Within PBEsol ΔSCF on r2SCAN+rVV10 geometries, a surface O atom (bonded to Si, and to Hf of the adsorbate; 0.3 Å below the adsorbate-free surface's top heavy atom) beside the adsorbed product of the step O-HfCl3* + H → O-HfCl2* + HCl (earlier: HfCl4 binds at O-H and loses Cl as HCl) on α-cristobalite SiO2(101) with 4.9 single silanols per nm² (coverage 0.61 per nm²) (remark: its lab check passed, but had no case like this; the product may have lower forms) is found to have a BE(O 1s) relative to E$_{vac}$ of the surface prior to adsorption (single-line experimental calibration) of 537.00 eV and a ΔBE(O 1s) vs. the substrate peak of -0.94 eV.

A surface O atom (bonded to 2 Hf, and to Hf of the adsorbate; accepting an H bond from O; 0.2 Å below the adsorbate-free surface's top heavy atom) beside intact adsorbed HfCp(NMe2)3 on HfO$_2$(001) (monoclinic, hydroxylated, bridging OH at 7.6 nm⁻²) (adsorption density 0.95 nm⁻²) was studied in PBEsol ΔSCF on r2SCAN+rVV10 geometries (remark: its lab check passed, but had no case like this; partly dissociated, with a bond stretched by over 18%; at best metastable, as a reacted form is lower), where its BE(O 1s) relative to E$_{vac}$ of the surface prior to adsorption (single-line experimental calibration) equals 535.33 eV and its ΔBE(O 1s) vs. the substrate peak equals -0.07 eV.